Task: estimate the r2SCAN meta-GGA result for La2 P4 Rh7 (space group Pmn21, #31).
Answer: DOS at E_F 0.47 per eV per atom

Q: What does r2SCAN meta-GGA give for BaCu6Al12 (space group R-3m)?
A: The E_f is -0.17 eV per atom.

Task: estimate the r2SCAN meta-GGA result for Ag5 Ca1 La4 (space group P4/mmm, #123).
Answer: cell volume per atom 27.3 Å^3/atom

Q: What does r2SCAN meta-GGA give for C1 Fe2 Zn1 (space group R3m, #160)?
A: The NN Fe–C separation is 1.91 Å and the NN Fe–Zn separation is 2.63 Å.

Q: What does r2SCAN + spin-orbit coupling give for Br5 Rb2 Tl1 (space group I4mm, #107)?
A: The spin splitting of the valence band is 51 meV, the conduction-band spin splitting is 0.00 meV and the CB spin-splitting coefficient α is 0.12 eV Å.

Task: estimate the r2SCAN+rVV10 result for K2 O1 Sb2 Sc2 (space group I4/mmm, #139).
Answer: CIE L* 60, colour parameter a* 5, CIE b* -7 and metric chroma C*_ab 9

Q: What does r2SCAN meta-GGA give for C1 Fe3 Mg1 (space group R-3m, #166)?
A: The cell volume per atom is 11.9 Å^3/atom.

Task: estimate the r2SCAN meta-GGA result for Hf4GeSe5 (space group C2/m).
Answer: DOS-weighted average of E − E_F over occupied Se 4p states -3.90 eV

Q: What does r2SCAN meta-GGA give for Co2 Pt1 Si2 (space group P4/mbm, #127)?
A: The G is 90.3 GPa, the E is 240 GPa, the Poisson coefficient is 0.33, the ρ_calc is 10.5 g/cm3, the modulus of hydrostatic compression is 236 GPa and the universal anisotropy factor A_U is 0.18.

Task: estimate the r2SCAN meta-GGA result for Li4Si2H (space group Cmmm).
Answer: visible light transmission (VLT) through a 10 nm film 51 %, hyperbolic window width 0.99 eV and interband ε_2 averaged over 800–2500 nm 2.0

Q: What does r2SCAN+rVV10 give for 6H-lead iodide?
A: The electron density-of-states effective mass is 0.48 m₀, the CB effective density of states at 300 K is 8.4e+18 cm^-3, the splitting between the lowest and second-lowest conduction bands is 0.01 eV, the hole effective mass is 1.1 m₀, the hole density-of-states effective mass is 1.1 m₀ and the 300 K effective density of valence-band states N_V is 2.7e+19 cm^-3.

Task: estimate the r2SCAN meta-GGA result for Ga1 In1 Mg14 (space group P4/mmm, #123).
Answer: interband ε_2 averaged over 800–2500 nm 62

Q: What does r2SCAN meta-GGA give for CrMnCoGe (space group F-43m)?
A: The compression modulus is 123 GPa.

Q: What does r2SCAN meta-GGA give for Au4 Ca1 Si2 (space group Cmmm, #65)?
A: The small-sphere absorption in water over the 400–700 nm range is 20 μm²/μm³ and the small-sphere absorption in water over the 700–1350 nm range is 7.2 μm²/μm³.

Task: estimate the r2SCAN meta-GGA result for Pd4 Pt5 Rh2 (space group C2/m, #12).
Answer: total magnetic moment per atom 0.55 μB per atom

Task: estimate the r2SCAN meta-GGA result for Cd1 K2 O4 Zr1 (space group P2/m, #10).
Answer: splitting of the top two valence bands 0.69 eV

Task: estimate the r2SCAN+rVV10 result for Rb2(C6HO4Cl2)2(C6H2O4Cl2)·6H2O (space group P-1).
Answer: theoretical electronic band gap 1.41 eV

Task: estimate the r2SCAN+rVV10 result for Fr2 I6 Na1 Yb1 (space group Fm-3m, #225).
Answer: modulus of the Yb atomic spin moment with SO coupling 0.58 μ_B

Task: estimate the r2SCAN+rVV10 result for Ac2 I2 Pb1 (space group R-3m, #166).
Answer: average Bader volume of Pb 50.9 Å^3, average Bader volume of Ac 29.4 Å^3 and average Bader volume of I 55.0 Å^3

Q: What does r2SCAN+rVV10 give for Ag1 Cs1 Te2 (space group C2/m, #12)?
A: The electron density-of-states effective mass is 1.0 m₀, the CB effective density of states at 300 K is 2.6e+19 cm^-3, the splitting between the lowest and second-lowest conduction bands is 0.80 eV, the hole effective mass is 0.43 m₀, the hole density-of-states effective mass is 0.74 m₀ and the 300 K effective density of valence-band states N_V is 1.6e+19 cm^-3.

Q: What does r2SCAN meta-GGA give for MgNi2In (space group P63/mmc)?
A: The Mg-site V_zz is 2.77 ×10²¹ V/m², the η_Q(Mg) is 0.00, the Mg quadrupolar coupling constant C_Q (absolute value) is 13.3 MHz, the maximum magnesium nuclear quadrupole resonance (NQR) frequency is 3.99 MHz, the Ni-site V_zz is 0.17 ×10²¹ V/m² and the η_Q(Ni) is 0.00.

Q: What does r2SCAN+U+rVV10 give for iron tetrafluoride (space group P21/c, #14)?
A: The linear pressure coefficient of E_g is -2.1 meV/GPa, the theoretical bandgap volume deformation potential α_V is 0.06 eV, the theoretical logarithmic volume derivative of the minimum direct bandgap is 0.30 eV, the d ln μ/d ln V of the magnetic moment μ is 0.04 and the modulus of hydrostatic compression is 26.3 GPa.

Task: estimate the r2SCAN+rVV10 result for CsTmZnSe3 (space group Cmcm).
Answer: normalized first moment of the occupied Se 4p projected density of states about the VBM -1.87 eV

Task: estimate the r2SCAN meta-GGA result for Mg2 Rh3 Zr1 (space group P4/mmm, #123).
Answer: interband part of Im ε(ω) at a photon energy of 3 eV 11 and interband part of Im ε(ω) at a photon energy of 5 eV 11